First-principles data

aluminum nitride, gallium-sulfur pair (Ga_Al–S_N), charge 0, spin 1/2, about Cs symmetry, nucleus: Al with 4 N at 1.86 to 1.91 Å, 3.31 Å from the atom with the most spin / r2SCAN on HSE06 geometries / ²⁷Al quadrupolar coupling constant: -2.95 MHz / integrated spin magnetization in the atom's Voronoi volume: 0.012 electrons
sapphire (alumina), calcium-hydrogen pair (Ca_Al–Hᵢ), charge +2, spin 1, about C1 symmetry, nucleus: Al with 6 O at 1.80 to 2.19 Å, 2.19 Å from the atom with the most spin / HSE06 hybrid DFT / ²⁷Al quadrupolar coupling constant: -6.65 MHz / EFG asymmetry parameter η: 0.82 / integrated spin magnetization in the atom's Voronoi volume: -0.006 electrons / atomic s spin population ρ_s (PAW sphere): -0.003 electrons / p-orbital spin population in the atom's PAW sphere: -0.004 electrons / integrated d spin density inside the atomic PAW sphere: -0.001 electrons